Simulation summary

Q: What does RPBE//r2SCAN+rVV10 give for the etch step *AlCl + HCl(g) → *AlCl-Cl + H (on 1 N) (HCl splitting its H-Cl bond; once the site has reacted with 1 HCl) on adsorbate-free AlN(10-10) (A_cell = 0.93 nm²) (remark: not checked against measurements; a barrierless path may exist; a higher saddle may lie on the way; the saddle covers only a later part of the step)?
A: The activation energy barrier with the start of the path taken as zero is 0.31 eV and the E(TS) − E(separated reactants) is -2.25 eV.

Task: estimate the HSE06-D3(BJ)//r2SCAN+rVV10 result for the reaction F* + RuO4 → RuO4F* (bound by one of its O in the place of that F) on a-Si3N4 with 4.3 F/nm² and 4.3 NH/nm² (in-plane cell area 1.16 nm²) (remark: r2SCAN+rVV10 missed its lab check on barriers; a higher saddle may lie on the way; its edge-sharing tetrahedra may be unusually reactive; one patch of a glass that a learned potential made; the slab has a lower form).
Answer: activation energy from the adsorbed state 1.71 eV and apparent barrier (transition state vs. separated reactants) 1.09 eV

Q: What does ωB97M-V//r2SCAN+rVV10 give for the reaction [C2H5O]* + Mo(NtBu)2(NMe2)2 → NMe2* + [C2H5O]Mo(NtBu)2(NMe2) (Mo(NtBu)2(NMe2)2 = bis(tert-butylimido)bis(dimethylamido)molybdenum) at a full inhibitor layer of ethanol (bound by EtOH + OH* → C2H5O* + H2O; 5.4 per nm²), less one molecule per cell, on a-Al2O3 with an OH site density of 7.2 sites/nm² (in-plane cell area 1.11 nm²) (remark: not checked against measurements; crowded by its periodic images; from a constrained structure, not a true saddle; one patch of a glass that a learned potential made; the constraint may raise the top; the slab has a lower form)?
A: The activation energy from the adsorbed state is 1.77 eV.

Q: What does HSE06-D3(BJ)//r2SCAN+rVV10 with a ωB97M-V cluster correction give for the reaction CH3* + H* → CH4(g) (recombinative desorption) at the two atoms of the upper terrace's last dimer (Si-CH3 and Ge-H) on otherwise hydrogen-covered silicon (001)-(2×1) surface with SB steps in the rebonded configuration (in-plane supercell area 4.73 nm²) (remark: r2SCAN+rVV10 missed its lab check on barriers)?
A: The E_a is 2.80 eV and the E_b,rev referenced to the adsorbed products is 1.30 eV.

Q: What does PBE0-D3(BJ) on r2SCAN+rVV10 geometries give for the reaction B-C + NH3 → B-NH2 + H-C of one molecule with one B-C bond in SiBCN (amorphous, 8 at% H, model formula Si28B24N54C8H10) (mean value for 3 representative bonds) (remark: barely checked against measurements; the glass is a bond-switching model; this glass's gap and easiest reactions may be those of defects; probably about 0.2 eV too low, to judge by coupled cluster on molecules; at some sites it includes the molecule's move from another atom, where it may react more easily)?
A: The activation energy E_a from the lowest-energy pre-reaction state at the bond is 2.72 eV.

Task: estimate the rev-vdW-DF2//r2SCAN+rVV10 result for the reaction Si-H* + Ru(EtCp)(dmpd) → Si-Ru(dmpd)* + EtCpH (with further changes of bonds; Ru(EtCp)(dmpd) = (2,4-dimethylpentadienyl)(ethylcyclopentadienyl)ruthenium) on H-passivated Si(100)-2×1 with each dimer atom bonded to one H (in-plane cell area 1.18 nm²) (remark: r2SCAN+rVV10 missed its lab check on barriers; a lower path may exist; crowded by its periodic images; the saddle covers only part of the step).
Answer: activation energy from the adsorbed state 1.59 eV

Task: estimate the RPBE//r2SCAN+rVV10 result for the reaction O-H* + O-SiH2I* → (O)2SiH2* + HI (later ligand exchange; following O-H* + SiH2I2 → O-SiH2I* + HI; the grafted Si is bonded to one O of the surface) on amorphous SiO2 surface bearing 4.1 OH groups per nm² (in-plane supercell area 1.45 nm²) (remark: r2SCAN+rVV10 missed its lab check on barriers; one patch of a glass that a learned potential made).
Answer: E_a 0.88 eV and E_b,rev referenced to the adsorbed products 0.88 eV

Q: What does HSE06-D3(BJ)//r2SCAN+rVV10 with a ωB97M-V cluster correction give for the etch step (*C)3SiH + H2O(g) → (*C)3Si(OH) + H2(g) (H2O replacing H) on 4H-SiC(0001) slab whose top-layer Si atoms are each capped with a single H (A_cell = 0.98 nm²) (remark: r2SCAN+rVV10 missed its lab check on barriers; on the hexagonally stacked one of this polytype's two terraces)?
A: The activation barrier relative to the adsorbed reactants is 1.71 eV, the E(TS) − E(separated reactants) is 1.60 eV and the reverse activation barrier with respect to the adsorbed final state is 2.55 eV.

Q: What does rev-vdW-DF2//r2SCAN+rVV10 give for the ligand transfer F* + TiCl4 → Cl* + TiFCl3, which hands Cl to a top Ga atom (originally bonded to 3 F and 2 O) on fluorinated β-Ga2O3(010), with 11.6 F per nm² (1.37 nm² cell) (remark: r2SCAN+rVV10 missed its lab check on barriers; a higher saddle may lie on the way; a lower path may exist; the saddle may be that of another motion; the surface is metastable, as it has a lower form)?
A: The activation barrier relative to the adsorbed state is 0.49 eV, the energy of the transition state relative to the isolated reactants is -0.65 eV, the reverse barrier height referenced to the adsorbed products is 0.82 eV and the overall activation barrier including product desorption (maximum energy increase from any state to a subsequent one) is 0.88 eV.

Q: What does optB88-vdW//r2SCAN+rVV10 give for the reaction benzotriazole → C6H4N3* + H* (by N-H scission) on bare Ru(0001) surface (in-plane cell area 1.01 nm²) (remark: r2SCAN+rVV10 missed its lab check on barriers)?
A: The activation energy from the adsorbed state is 0.75 eV and the apparent barrier (transition state vs. separated reactants) is -1.71 eV.

Task: estimate the rev-vdW-DF2//r2SCAN+rVV10 result for the etch step NF3(g) → F (on 1 Ge) + NF2 (near the surface, with no covalent bond to it) (NF3 breaking its N-F bond) on bare Ge(111), with adatoms and rest atoms (2×2) (1.66 nm² slab cell) (remark: not checked against measurements; the path was followed in a higher electronic state).
Answer: activation barrier relative to the adsorbed state 0.16 eV, energy of the transition state relative to the isolated reactants 0.00 eV, energy barrier for the back reaction 1.69 eV and effective activation energy E_a,eff (largest uphill climb from any state to a later one) 0.16 eV

Task: estimate the optB88-vdW//r2SCAN+rVV10 result for the reaction EtOH → C2H5O* + H* (by C-H scission, on the surface's metal atoms; EtOH = ethanol) on clean (100) surface of TiN (in-plane cell area 1.16 nm²) (remark: r2SCAN+rVV10 missed its lab check on barriers).
Answer: activation energy from the adsorbed state 1.79 eV and apparent barrier (transition state vs. separated reactants) 0.93 eV